According to HSE06 on r2SCAN geometries, an In atom (bonded to 5 O; 3.68 Å from the defect) at interstitial H (charge -1; as a hydroxyl; nearest metals Zn at 2.5 Å, Zn at 2.5 Å, In at 2.7 Å, Ga at 2.7 Å and Zn at 3.2 Å) in amorphous In-Ga-Zn oxide (In:Ga:Zn = 2:1:3) (remark: such values missed their lab check, which had only other elements; a learned potential made the glass; it may ionize in a larger cell; metals trap two of the electrons, and in HSE06 such forms are almost never as stable as charge +1) has a quadrupole coupling C_Q of ¹¹⁵In of -157 MHz.
According to DD-PBE0 on HSE06 geometries, Mg on Hf's site in HfO2 in Pca21 (charge -1, spin 1/2, about C1 symmetry, nucleus: Mg with 6 O at 2.10 to 2.22 Å, part of the defect, 2.11 Å from the atom with the most spin) (remark: this charge is never the stable one; the electron may be partly the host's own) has a quadrupole coupling eQVzz/h of ²⁵Mg of 4.87 MHz and a net spin on the atom (in its Voronoi cell) of -0.004 electrons.